Crystal, Space group, Case, Functional, Effective mass of electrons [mₑ]
Cd4TeS3, P-43m, +2.4% uniaxial strain along [111], PBE+D3(BJ), 0.09
Al2 In1 N6 Sc3, #8, -, r2SCAN+D3(BJ), 0.50